1. Ag2MnSnTe4 (space group I-42m, No. 121): r²SCAN+rVV10 rms displacement at 298 K (Te, c) 0.137 Å, rms displacement at 298 K (Te, perpendicular to c) 0.148 Å
2. Cu2MgIn2S5 (space group Cm, No. 8): r2SCAN rms displacement at 298 K (In, a) 0.105 Å, rms displacement at 298 K (In, b) 0.105 Å, rms displacement at 298 K (In, c) 0.110 Å, rms displacement at 298 K (S, a) 0.104 Å, rms displacement at 298 K (S, b) 0.105 Å, rms displacement at 298 K (S, c) 0.103 Å
3. melilite-type La2Be2GeO7: r2SCAN rms displacement at 298 K (O, c) 0.075 Å, rms displacement at 298 K (O, perpendicular to c) 0.079 Å
4. CoFeCrO4 (space group Imma, No. 74): r²SCAN+U rms displacement at 298 K (Co, a) 0.065 Å, rms displacement at 298 K (Co, b) 0.066 Å, rms displacement at 298 K (Co, c) 0.067 Å, rms displacement at 298 K (Fe, a) 0.062 Å, rms displacement at 298 K (Fe, b) 0.063 Å, rms displacement at 298 K (Fe, c) 0.062 Å
5. BaAgTeF (space group P4/nmm, No. 129): r²SCAN+rVV10 rms displacement at 298 K (F, c) 0.125 Å, rms displacement at 298 K (F, perpendicular to c) 0.117 Å
6. HfTiO4 (space group P2/c, No. 13): r2SCAN rms displacement at 298 K (Hf, a) 0.058 Å, rms displacement at 298 K (Hf, b) 0.058 Å, rms displacement at 298 K (Hf, c) 0.058 Å, rms displacement at 298 K (Ti, a) 0.058 Å, rms displacement at 298 K (Ti, b) 0.061 Å, rms displacement at 298 K (Ti, c) 0.057 Å
7. MgZnO2 (space group P3m1): r2SCAN rms displacement at 298 K (Mg, c) 0.087 Å, rms displacement at 298 K (Mg, perpendicular to c) 0.075 Å, rms displacement at 298 K (Zn, c) 0.083 Å, rms displacement at 298 K (Zn, perpendicular to c) 0.083 Å, rms displacement at 298 K (O, c) 0.084 Å, rms displacement at 298 K (O, perpendicular to c) 0.079 Å
8. K2NaAlAs2 (space group Ibam, No. 72): r²SCAN+rVV10 rms displacement at 298 K (K, a) 0.156 Å, rms displacement at 298 K (K, b) 0.140 Å, rms displacement at 298 K (K, c) 0.151 Å, rms displacement at 298 K (Na, a) 0.119 Å, rms displacement at 298 K (Na, b) 0.150 Å, rms displacement at 298 K (Na, c) 0.122 Å
9. Cu2CoO3 (space group Pmmn, No. 59): r²SCAN+U rms displacement at 298 K (Cu, a) 0.065 Å, rms displacement at 298 K (Cu, b) 0.080 Å, rms displacement at 298 K (Cu, c) 0.096 Å, rms displacement at 298 K (Co, a) 0.073 Å, rms displacement at 298 K (Co, b) 0.081 Å, rms displacement at 298 K (Co, c) 0.090 Å
10. double perovskite Sm2NiMnO6: r²SCAN+U rms displacement at 298 K (Mn, a) 0.054 Å, rms displacement at 298 K (Mn, b) 0.054 Å, rms displacement at 298 K (Mn, c) 0.053 Å, rms displacement at 298 K (O, a) 0.074 Å, rms displacement at 298 K (O, b) 0.075 Å, rms displacement at 298 K (O, c) 0.074 Å
11. CuScOS (space group P4/nmm): r2SCAN rms displacement at 298 K (Cu, c) 0.172 Å, rms displacement at 298 K (Cu, perpendicular to c) 0.131 Å, rms displacement at 298 K (Sc, c) 0.086 Å, rms displacement at 298 K (Sc, perpendicular to c) 0.085 Å, rms displacement at 298 K (O, c) 0.095 Å, rms displacement at 298 K (O, perpendicular to c) 0.076 Å
12. Gd2TiO5 (space group P21/c, No. 14): r2SCAN rms displacement at 298 K (Gd, a) 0.073 Å, rms displacement at 298 K (Gd, b) 0.066 Å, rms displacement at 298 K (Gd, c) 0.076 Å, rms displacement at 298 K (Ti, a) 0.073 Å, rms displacement at 298 K (Ti, b) 0.060 Å, rms displacement at 298 K (Ti, c) 0.078 Å
13. Ca2MgSbO6 (space group P21/c, No. 14): r2SCAN rms displacement at 298 K (Sb, a) 0.064 Å, rms displacement at 298 K (Sb, b) 0.066 Å, rms displacement at 298 K (Sb, c) 0.068 Å, rms displacement at 298 K (O, a) 0.089 Å, rms displacement at 298 K (O, b) 0.090 Å, rms displacement at 298 K (O, c) 0.095 Å
14. BaSn2S3 (space group P21/m, No. 11): r²SCAN+rVV10 rms displacement at 298 K (Ba, a) 0.108 Å, rms displacement at 298 K (Ba, b) 0.106 Å, rms displacement at 298 K (Ba, c) 0.124 Å, rms displacement at 298 K (Sn, a) 0.111 Å, rms displacement at 298 K (Sn, b) 0.129 Å, rms displacement at 298 K (Sn, c) 0.119 Å
15. AgIrS2 (space group P21/m, No. 11): r2SCAN rms displacement at 298 K (Ag, a) 0.183 Å, rms displacement at 298 K (Ag, b) 0.214 Å, rms displacement at 298 K (Ag, c) 0.085 Å, rms displacement at 298 K (Ir, a) 0.061 Å, rms displacement at 298 K (Ir, b) 0.058 Å, rms displacement at 298 K (Ir, c) 0.066 Å
16. Y3NiAl3Ge2 (space group P-62m): r2SCAN rms displacement at 298 K (Ge, c) 0.067 Å, rms displacement at 298 K (Ge, perpendicular to c) 0.080 Å
17. SrNi2(PO4)2 (space group P-1, No. 2): r²SCAN+U rms displacement at 298 K (P, a) 0.063 Å, rms displacement at 298 K (P, b) 0.075 Å, rms displacement at 298 K (P, c) 0.071 Å, rms displacement at 298 K (O, a) 0.086 Å, rms displacement at 298 K (O, b) 0.095 Å, rms displacement at 298 K (O, c) 0.091 Å
18. K2Mg3Cl8 (space group C2/m, No. 12): r²SCAN+rVV10 rms displacement at 298 K (K, a) 0.138 Å, rms displacement at 298 K (K, b) 0.170 Å, rms displacement at 298 K (K, c) 0.162 Å, rms displacement at 298 K (Mg, a) 0.141 Å, rms displacement at 298 K (Mg, b) 0.127 Å, rms displacement at 298 K (Mg, c) 0.124 Å
19. LaOSe (space group Cmce): r2SCAN rms displacement at 298 K (La, a) 0.080 Å, rms displacement at 298 K (La, b) 0.074 Å, rms displacement at 298 K (La, c) 0.075 Å, rms displacement at 298 K (O, a) 0.096 Å, rms displacement at 298 K (O, b) 0.085 Å, rms displacement at 298 K (O, c) 0.085 Å
20. CsTbZnSe3 (space group Cmcm, No. 63): r²SCAN+rVV10 rms displacement at 298 K (Zn, a) 0.114 Å, rms displacement at 298 K (Zn, b) 0.131 Å, rms displacement at 298 K (Zn, c) 0.101 Å, rms displacement at 298 K (Se, a) 0.099 Å, rms displacement at 298 K (Se, b) 0.110 Å, rms displacement at 298 K (Se, c) 0.101 Å
21. CoAl3 (space group Pnma, No. 62): r2SCAN rms displacement at 298 K (Co, a) 0.064 Å, rms displacement at 298 K (Co, b) 0.061 Å, rms displacement at 298 K (Co, c) 0.077 Å, rms displacement at 298 K (Al, a) 0.079 Å, rms displacement at 298 K (Al, b) 0.085 Å, rms displacement at 298 K (Al, c) 0.087 Å
22. Mg2Ga2Se3S2 (space group P-3m1, No. 164): r²SCAN+rVV10 rms displacement at 298 K (S, c) 0.100 Å, rms displacement at 298 K (S, perpendicular to c) 0.106 Å
23. BiCrTiO6 (space group P42nm, No. 102): r²SCAN+U rms displacement at 298 K (Bi, c) 0.051 Å, rms displacement at 298 K (Bi, perpendicular to c) 0.061 Å, rms displacement at 298 K (Cr, c) 0.052 Å, rms displacement at 298 K (Cr, perpendicular to c) 0.058 Å, rms displacement at 298 K (Ti, c) 0.058 Å, rms displacement at 298 K (Ti, perpendicular to c) 0.070 Å
24. CuRhSnSe4 (space group Imma): r2SCAN rms displacement at 298 K (Sn, a) 0.086 Å, rms displacement at 298 K (Sn, b) 0.097 Å, rms displacement at 298 K (Sn, c) 0.085 Å, rms displacement at 298 K (Se, a) 0.084 Å, rms displacement at 298 K (Se, b) 0.080 Å, rms displacement at 298 K (Se, c) 0.080 Å
25. ZrVP (space group Pnma, No. 62): r2SCAN rms displacement at 298 K (Zr, a) 0.057 Å, rms displacement at 298 K (Zr, b) 0.054 Å, rms displacement at 298 K (Zr, c) 0.055 Å, rms displacement at 298 K (V, a) 0.056 Å, rms displacement at 298 K (V, b) 0.065 Å, rms displacement at 298 K (V, c) 0.054 Å
26. PaTiI6 (space group P-31m, No. 162): r²SCAN+U+rVV10 rms displacement at 298 K (Pa, c) 0.124 Å, rms displacement at 298 K (Pa, perpendicular to c) 0.152 Å, rms displacement at 298 K (Ti, c) 0.134 Å, rms displacement at 298 K (Ti, perpendicular to c) 0.153 Å, rms displacement at 298 K (I, c) 0.162 Å, rms displacement at 298 K (I, perpendicular to c) 0.174 Å
27. wolframite-type ScTaO4 (space group P2/c): r2SCAN rms displacement at 298 K (O, a) 0.075 Å, rms displacement at 298 K (O, b) 0.076 Å, rms displacement at 298 K (O, c) 0.074 Å
28. Cu2HgGeSeS3 (space group Cm, No. 8): r2SCAN rms displacement at 298 K (Ge, a) 0.089 Å, rms displacement at 298 K (Ge, b) 0.093 Å, rms displacement at 298 K (Ge, c) 0.091 Å, rms displacement at 298 K (Se, a) 0.096 Å, rms displacement at 298 K (Se, b) 0.107 Å, rms displacement at 298 K (Se, c) 0.109 Å
29. Rb2AgPS4 (space group P-1, No. 2): r²SCAN+rVV10 rms displacement at 298 K (Rb, a) 0.167 Å, rms displacement at 298 K (Rb, b) 0.161 Å, rms displacement at 298 K (Rb, c) 0.182 Å, rms displacement at 298 K (Ag, a) 0.177 Å, rms displacement at 298 K (Ag, b) 0.205 Å, rms displacement at 298 K (Ag, c) 0.152 Å
30. YPt2In (space group P63/mmc, No. 194): r2SCAN rms displacement at 298 K (Y, c) 0.075 Å, rms displacement at 298 K (Y, perpendicular to c) 0.083 Å, rms displacement at 298 K (Pt, c) 0.085 Å, rms displacement at 298 K (Pt, perpendicular to c) 0.084 Å, rms displacement at 298 K (In, c) 0.105 Å, rms displacement at 298 K (In, perpendicular to c) 0.078 Å
31. YSbSe3 (space group P21/m, No. 11): r²SCAN+rVV10 rms displacement at 298 K (Se, a) 0.107 Å, rms displacement at 298 K (Se, b) 0.100 Å, rms displacement at 298 K (Se, c) 0.115 Å
32. TmRuSi (space group Pnma, No. 62): r2SCAN rms displacement at 298 K (Si, a) 0.069 Å, rms displacement at 298 K (Si, b) 0.069 Å, rms displacement at 298 K (Si, c) 0.082 Å